Within r2SCAN+rVV10, monoclinic Cu₂CdGeTe₂S₂ (C2, #5) is found to have a lattice thermal conductivity along the most conductive direction at 300 K (BTE, r2SCAN) of 4.23 W/m·K.
Within r2SCAN, the (0001) trigonal Mn₂In₂Ge surface (P3̄m1, #164) is found to have a surface formation energy of 0.8 J m⁻².
Within r2SCAN+U, tetragonal SrCaMnO₄ (I4mm, #107) is found to have a formation energy of -2.7 eV atom⁻¹.
Experiment gives NiTiO3 (R-3) a density of 5 g/cm³ (hexagonal, 298 K). Within r2SCAN, ilmenite nickel titanate is found to have a theoretical density of 5.13 g/cm³, a formation energy with respect to competing phases of -7 meV atom⁻¹ and a cohesive energy (E_coh) of 6.05 eV atom⁻¹.